Calculated properties

Q: What does DFT (LDA) give for MgCd2Se2Te [Imm2]?
A: The calculated energy band gap is 0.79 eV.

Q: What does DFT-PBEsol give for LaZr₂Zn intermetallic [P4/mmm]?
A: The E_form is -0.04 eV atom⁻¹.

Task: estimate the DFT-PBEsol result for stannite-type Cu₂HgSiTe₄ (uniaxially strained by +1.6% along [100]).
Answer: energy difference ΔE with respect to the unstrained lattice 0.898 meV per atom and uniaxial tensile stress (negative in compression) 0.653 GPa

Q: What does DFT-r2SCAN give for LiZn₂ScO₄ (lithium zinc scandium oxide) [I-42m]?
A: The me* is 0.41 m₀.

Q: What does DFT-PBEsol give for fluorite-type CrO₂ [Fm-3m]?
A: The maximum site-projected spin moment is 2.147 Bohr magnetons.

Q: What does DFT (LDA) give for Sc₂S (scandium sulfide) [P6₃mc]?
A: The DOS within ~0.2 eV of EF is 0.844 states/eV per atom.

Q: What does DFT-HSE06 give for MoV₄ intermetallic [P-1]?
A: The DOS within ~0.4 eV of EF is 0.966 states/eV per atom.

Q: What does DFT-HSE06 give for In₄BP₄Bi [Imm2]?
A: The E_form is 0.04 eV atom⁻¹.

Q: What does DFT-HSE06 give for ScTiP2 [P4/mmm]?
A: The elastic stiffness c13 is 40.39 GPa, the elastic stiffness c33 is 305.3 GPa, the elastic stiffness c44 is 62.76 GPa, the Poisson's ratio (Voigt–Reuss–Hill average) is 0.230, the longitudinal wave speed cL in a polycrystal is 7.812 km s⁻¹ and the transverse elastic wave velocity in the polycrystal is 4.627 km s⁻¹.

Q: What does DFT-PBEsol give for spinel Ni₂GeO₄ (-1% (001) biaxial strain) (remark: without LO-TO splitting)?
A: The top zone-centre optical mode is 684 cm-1.

Q: What does PET-MAD-S 1.6 (machine-learned potential) give for Ag₅Zn intermetallic [P-6m2]?
A: The V/N is 16.9 Å3/atom.

Task: estimate the DFT-PBEsol result for VGaO₃ (vanadium gallium oxide) [R-3].
Answer: calculated energy band gap 0.00 eV

Task: estimate the TPSS result for Sc4HfTiIn6 [I4/mmm].
Answer: calculated energy band gap 0.00 eV

Task: estimate the DFT-r2SCAN result for SnSi₄C₂Ge₃ [Imm2].
Answer: min. optical phonon freq. at Γ (imag. as negative) 51.08 cm-1

Q: What does DFT-HSE06 give for Cd₂HgBe₂S₅ (cadmium mercury beryllium sulfide) [R3m]?
A: The E_form is -0.68 eV atom⁻¹.

Q: What does MS-B86bl give for LiVTe₂ (lithium vanadium telluride) [P6₃/mmc]?
A: The me* is 0.90 m₀.

Q: What does TM give for CsVTe₃ (cesium vanadium telluride) [C222₁]?
A: The V/N is 33.0 Å3/atom.

Q: What does DFT-r2SCAN give for YPd₂Ga intermetallic [P6₃/mmc] (at p = 9 GPa)?
A: The DOS within ~0.2 eV of EF is 0.495 states/eV per atom.

Task: estimate the DFT-r2SCAN result for Ga₃AlP₄ (gallium aluminum phosphide) [P3m1].
Answer: E_form -0.57 eV atom⁻¹

Experiment gives BeO (wurtzite, P63mc) a band gap of 10.63 eV (77 K, direct).
Task: estimate the DFT-PBEsol result for BeO [P63/m].
Answer: calculated energy band gap 6.41 eV

Task: estimate the DFT-PBEsol result for BaSrZnAsSb [Pm].
Answer: B0 32 GPa

Q: What does DFT-r2SCAN give for AcScTeO₆ [P312]?
A: The V/N is 14.8 Å3/atom.

Task: estimate the DFT-r2SCAN result for SrGeF [R-3m].
Answer: E_form -2.38 eV atom⁻¹

Task: estimate the DFT-HSE06 result for BeGaAlTe₄ (beryllium gallium aluminum telluride) [I-4] (+0.8% (001) biaxial strain).
Answer: min. optical phonon freq. at Γ (imag. as negative) 72.87 cm-1

Q: What does DFT-r2SCAN give for Sr2NF [R-3m]?
A: The E_form is -2.10 eV atom⁻¹.

Task: estimate the DFT-PBEsol result for AgCu₂VSe₄ (silver copper vanadium selenide) [P-42m].
Answer: V/N 22.9 Å3/atom

Task: estimate the SevenNet-0 (machine-learned potential) result for Mg₆TiO₈ (magnesium titanium oxide) [Fm-3m].
Answer: longitudinal wave speed cL in a polycrystal 8.110 km s⁻¹, transverse elastic wave velocity in the polycrystal 4.622 km s⁻¹ and elastic-constant Debye temperature TD 701.3 K

Q: What does BEEF-vdW give for YAg₂GaSi (yttrium silver gallium silicide) [Cmcm]?
A: The V/N is 19.5 Å3/atom.

Q: What does DFT-HSE06 give for BeZnSeTe [R3m] (uniaxially strained by +4.5% along [1-100])?
A: The calculated min. direct gap is 2.117 eV.

Task: estimate the LAK result for VMoP₂ (vanadium molybdenum phosphide) [P-3m1].
Answer: V/N 14.1 Å3/atom

Task: estimate the DFT-PBEsol result for KYSSe [R3m].
Answer: V/N 26.6 Å3/atom

Q: What does GW (G₀W₀@r²SCAN) give for Mg₃VO₄ (magnesium vanadium oxide) [P2/c] (-3.6% (100) biaxial strain, out-of-plane dimension fixed)?
A: The calculated energy band gap is 3.78 eV.